First-principles data

crystal	case	functional	remark	result
β-ZrF₄ (-111) facet	reaction Zr(OCH3)4* → Zr vacancy + Zr(OCH3)4(g) at a top Zr atom (originally bonded to 6 F), 1.80 nm² surface cell	rev-vdW-DF2//r²SCAN+rVV10	not checked against measurements; a state may be metastable	desorption energy of the etch product 2.64 eV
clean α-Al₂O₃(0001) surface	surface O atom (bonded to 2 Al, and to C of the adsorbate; 0.4 Å above the adsorbate-free surface's top heavy atom) beside intact adsorbed dicobalt hexacarbonyl tert-butylacetylene, surface coverage 0.73 nm⁻²	r²SCAN on r²SCAN+rVV10 geometries	a bond of the surface opens	Bader charge of O (ground state) -1.41 e; Bader charge of O (with the core hole, counting its charge) -0.84 e